Formula  System  Method  Remark  Result
a-InGaZnO (In:Ga:Zn = 1:3:6)  O atom (neighbours Ga at 1.85 Å (which has 4 O), Ga at 1.96 Å (4 O), Zn at 2.05 Å (4 O), Zn at 2.13 Å (5 O)), defect-free, quenched sample 1, 1 eV broadening, energy scale calibrated to ZnO's measured peak  LAK with a full core hole on r2SCAN geometries  not checked against measurements; a learned potential made the glass  O K-edge XAS cross section at the maximum of the sole peak 1.29 Mb
amorphous InGaZnO4 generated with a cooling rate of 270 K/ps  O atom (neighbours Ga at 1.82 Å (which has 4 O), In at 2.02 Å (6 O), Zn at 2.06 Å (5 O)), defect-free, quenched sample 3, 1 eV broadening, energy scale calibrated to ZnO's measured peak  r2SCAN with half a core hole  not checked against measurements; a learned potential made the glass  O K-edge XAS peak cross-section (1st of 4 peaks) 0.86 Mb; O K-edge absorption cross section at the 2nd of 4 peaks 0.99 Mb; O K-edge XAS peak height (absolute cross section, 3rd of 4 peaks) 0.85 Mb; σ_peak (O K-edge, peak 4 of 4) 0.46 Mb
a-InGaZnO (In:Ga:Zn = 5:1:6)  O atom (neighbours Zn at 1.90 Å (which has 4 O), Zn at 1.91 Å (4 O), Zn at 1.98 Å (4 O)), defect-free, quenched sample 3, 1 eV broadening, energy scale calibrated to ZnO's measured peak  LAK with a full core hole on r2SCAN geometries  not checked against measurements; a learned potential made the glass  O K-edge XAS peak cross-section (1st of 2 peaks) 1.00 Mb; O K-edge absorption cross section at the 2nd of 2 peaks 0.49 Mb
Ga2O3 in the amorphous phase  O atom (neighbours Ga at 1.85 Å (which has 4 O), Ga at 1.95 Å (6 O), Ga at 2.00 Å (6 O)), defect-free, quenched sample 2, 1 eV broadening, energy scale calibrated to ZnO's measured peak  r2SCAN with half a core hole  not checked against measurements; a learned potential made the glass  O K-edge XAS peak cross-section (1st of 3 peaks) 1.40 Mb; O K-edge absorption cross section at the 2nd of 3 peaks 1.01 Mb; O K-edge XAS peak height (absolute cross section, 3rd of 3 peaks) 1.13 Mb
a-InGaZnO (In:Ga:Zn = 10:1:1)  O atom (neighbours In at 2.06 Å (which has 5 O), In at 2.08 Å (6 O), In at 2.13 Å (5 O)), defect-free, quenched sample 1, 1 eV broadening, energy scale calibrated to ZnO's measured peak  LAK with a full core hole on r2SCAN geometries  not checked against measurements; a learned potential made the glass  O K-edge XAS peak cross-section (1st of 3 peaks) 1.13 Mb; O K-edge absorption cross section at the 2nd of 3 peaks 0.70 Mb; O K-edge XAS peak height (absolute cross section, 3rd of 3 peaks) 0.49 Mb
a-InGaZnO (In:Ga:Zn = 1:3:2)  O atom (neighbours Ga at 1.82 Å (which has 4 O), Ga at 1.83 Å (4 O), Zn at 2.06 Å (4 O); 3.9 Å from the defect) at an O vacancy (charge 0; the missing O was bonded to 1 In, 1 Ga and 1 Zn; nearest metals Zn at 1.7 Å, In at 2.0 Å, Ga at 2.6 Å, Zn at 3.2 Å and Ga at 3.6 Å), 1 eV broadening, energy scale calibrated to ZnO's measured peak  LAK with a full core hole on r2SCAN geometries  not checked against measurements; a learned potential made the glass  O K-edge XAS peak cross-section (1st of 3 peaks) 0.98 Mb; O K-edge absorption cross section at the 2nd of 3 peaks 1.08 Mb; O K-edge XAS peak height (absolute cross section, 3rd of 3 peaks) 0.51 Mb
a-InGaZnO (In:Ga:Zn = 4:1:1)  O atom (neighbours Zn at 2.05 Å (which has 4 O), In at 2.07 Å (6 O), In at 2.12 Å (6 O)), defect-free, quenched sample 4, 1 eV broadening, energy scale calibrated to ZnO's measured peak  r2SCAN with half a core hole  not checked against measurements; a learned potential made the glass  O K-edge XAS peak cross-section (1st of 4 peaks) 1.39 Mb; O K-edge absorption cross section at the 2nd of 4 peaks 0.65 Mb; O K-edge XAS peak height (absolute cross section, 3rd of 4 peaks) 0.65 Mb; σ_peak (O K-edge, peak 4 of 4) 0.62 Mb
amorphous indium gallium oxide with an atomic In:Ga ratio of 3:1  O atom (neighbours In at 2.14 Å (which has 6 O), In at 2.20 Å (5 O), In at 2.23 Å (5 O), In at 2.31 Å (5 O)), defect-free, quenched sample 3, 1 eV broadening, energy scale calibrated to ZnO's measured peak  LAK with a full core hole on r2SCAN geometries  not checked against measurements; a learned potential made the glass  O K-edge XAS peak cross-section (1st of 4 peaks) 1.19 Mb; O K-edge absorption cross section at the 2nd of 4 peaks 0.73 Mb; O K-edge XAS peak height (absolute cross section, 3rd of 4 peaks) 0.53 Mb; σ_peak (O K-edge, peak 4 of 4) 0.32 Mb
amorphous indium zinc oxide with an atomic In:Zn ratio of 1:3  O atom (neighbours Zn at 1.95 Å (which has 4 O), Zn at 2.00 Å (4 O), Zn at 2.02 Å (4 O), Zn at 2.12 Å (3 O); 3.7 Å from the defect) at an O vacancy (charge 0; the missing O was bonded to 2 In and 2 Zn; nearest metals In at 1.4 Å, Zn at 2.1 Å, In at 2.7 Å, Zn at 3.2 Å and Zn at 3.3 Å), 1 eV broadening, energy scale calibrated to ZnO's measured peak  r2SCAN with half a core hole  not checked against measurements; a learned potential made the glass; includes a lasting rearrangement of the glass  O K-edge XAS peak cross-section (1st of 2 peaks) 1.05 Mb; O K-edge absorption cross section at the 2nd of 2 peaks 1.22 Mb
a-InGaZnO (In:Ga:Zn = 1:1:2)  O atom (of a hydroxyl; neighbours Ga at 1.94 Å (which has 4 O), Zn at 2.05 Å (4 O), Zn at 2.21 Å (5 O); H at 0.998 Å; 1.0 Å from the defect) at interstitial H (charge +1; as a hydroxyl; nearest metals Ga at 2.4 Å, Zn at 2.5 Å, Zn at 2.6 Å, Zn at 2.8 Å and Ga at 2.9 Å), 1 eV broadening, energy scale calibrated to ZnO's measured peak  r2SCAN with a full core hole  not checked against measurements; a learned potential made the glass  O K-edge XAS peak cross-section (1st of 2 peaks) 1.47 Mb; O K-edge absorption cross section at the 2nd of 2 peaks 0.30 Mb
a-InGaZnO (In:Ga:Zn = 1:1:4)  O atom (neighbours Ga at 1.92 Å (which has 4 O), Ga at 1.98 Å (4 O), Zn at 2.06 Å (4 O), Zn at 2.09 Å (4 O); 1.46 Å from the defect) at an O vacancy (charge +2; the missing O was bonded to 1 In, 1 Ga and 2 Zn; nearest metals Zn at 1.7 Å, Zn at 2.1 Å, Ga at 2.3 Å, In at 2.7 Å and Zn at 3.1 Å), 1 eV broadening, energy scale calibrated to ZnO's measured peak  LAK with a full core hole on r2SCAN geometries  not checked against measurements; a learned potential made the glass  O K-edge XAS cross section at the maximum of the sole peak 1.48 Mb
a-InGaZnO (In:Ga:Zn = 1:2:1)  mean spectrum of 8 random O atoms, defect-free, quenched sample 4, 1 eV broadening, energy scale calibrated to ZnO's measured peak  r2SCAN with half a core hole  not checked against measurements; a learned potential made the glass  O K-edge XAS peak cross-section (1st of 2 peaks) 1.00 Mb; O K-edge absorption cross section at the 2nd of 2 peaks 0.98 Mb
amorphous indium gallium oxide with an atomic In:Ga ratio of 1:1  O atom (neighbours Ga at 1.84 Å (which has 4 O), Ga at 1.86 Å (4 O), In at 2.17 Å (5 O)), defect-free, quenched sample 3, 1 eV broadening, energy scale calibrated to ZnO's measured peak  r2SCAN with half a core hole  not checked against measurements; a learned potential made the glass  O K-edge XAS peak cross-section (1st of 2 peaks) 1.22 Mb; O K-edge absorption cross section at the 2nd of 2 peaks 0.98 Mb
amorphous In-Ga-Zn oxide (In:Ga:Zn = 3:1:2)  O atom (neighbours Ga at 1.87 Å (which has 4 O), Ga at 1.97 Å (5 O), Zn at 2.00 Å (4 O), In at 2.63 Å (6 O)), defect-free, quenched sample 4, 1 eV broadening, energy scale calibrated to ZnO's measured peak  LAK with a full core hole on r2SCAN geometries  not checked against measurements; a learned potential made the glass  O K-edge XAS peak cross-section (1st of 2 peaks) 1.09 Mb; O K-edge absorption cross section at the 2nd of 2 peaks 0.91 Mb
amorphous In-Ga-Zn oxide (In:Ga:Zn = 2:1:1)  O atom (neighbours In at 2.15 Å (which has 5 O), In at 2.17 Å (6 O), In at 2.18 Å (6 O), In at 2.45 Å (6 O)), defect-free, quenched sample 4, 1 eV broadening, energy scale calibrated to ZnO's measured peak  LAK with a full core hole on r2SCAN geometries  not checked against measurements; a learned potential made the glass  O K-edge XAS peak cross-section (1st of 3 peaks) 1.02 Mb; O K-edge absorption cross section at the 2nd of 3 peaks 0.81 Mb; O K-edge XAS peak height (absolute cross section, 3rd of 3 peaks) 0.41 Mb
a-InGaZnO (In:Ga:Zn = 5:1:3)  O atom (of a hydroxyl; neighbours Ga at 1.92 Å (which has 4 O), Zn at 2.04 Å (4 O), In at 2.47 Å (6 O); H at 1.002 Å; 1.0 Å from the defect) at interstitial H (charge +1; as a hydroxyl; nearest metals Zn at 2.2 Å, Ga at 2.4 Å, In at 2.5 Å, In at 2.8 Å and In at 2.9 Å), 1 eV broadening, energy scale calibrated to ZnO's measured peak  r2SCAN with half a core hole  not checked against measurements; a learned potential made the glass  O K-edge XAS cross section at the maximum of the sole peak 1.60 Mb
a-InGaZnO (In:Ga:Zn = 4:2:3)  O atom (neighbours Zn at 1.90 Å (which has 4 O), Zn at 1.92 Å (4 O), Zn at 2.00 Å (4 O), Zn at 2.01 Å (5 O)), defect-free, quenched sample 1, 1 eV broadening, energy scale calibrated to ZnO's measured peak  r2SCAN with half a core hole  not checked against measurements; a learned potential made the glass  O K-edge XAS peak cross-section (1st of 3 peaks) 1.25 Mb; O K-edge absorption cross section at the 2nd of 3 peaks 1.14 Mb; O K-edge XAS peak height (absolute cross section, 3rd of 3 peaks) 0.62 Mb
amorphous In-Ga-Zn oxide (In:Ga:Zn = 2:1:2)  O atom (neighbours Zn at 2.00 Å (which has 4 O), In at 2.13 Å (6 O), In at 2.13 Å (6 O), In at 2.61 Å (6 O)), defect-free, quenched sample 3, 1 eV broadening, energy scale calibrated to ZnO's measured peak  r2SCAN with a full core hole  not checked against measurements; a learned potential made the glass  O K-edge XAS peak cross-section (1st of 3 peaks) 1.16 Mb; O K-edge absorption cross section at the 2nd of 3 peaks 0.80 Mb; O K-edge XAS peak height (absolute cross section, 3rd of 3 peaks) 0.71 Mb
In2O3 in the amorphous phase  O atom (neighbours In at 2.04 Å (which has 5 O), In at 2.07 Å (5 O), In at 2.16 Å (5 O); 2.89 Å from the defect) at an O vacancy (charge 0; the missing O was bonded to 4 In; nearest metals In at 1.6 Å, In at 2.1 Å, In at 2.1 Å and In at 2.7 Å), 1 eV broadening, energy scale calibrated to ZnO's measured peak  LAK with a full core hole on r2SCAN geometries  not checked against measurements; a learned potential made the glass; it may ionize in a larger cell  O K-edge XAS peak cross-section (1st of 3 peaks) 0.98 Mb; O K-edge absorption cross section at the 2nd of 3 peaks 0.66 Mb; O K-edge XAS peak height (absolute cross section, 3rd of 3 peaks) 0.39 Mb